First-principles data

Within vdW-DF2, W(NtBu)2(NMe2)2 adsorbed on bare Pt(111) (coverage 0.60 per nm², intact) is found to have a shortest bond from adsorbate W to surface Pt of 2.70 Å.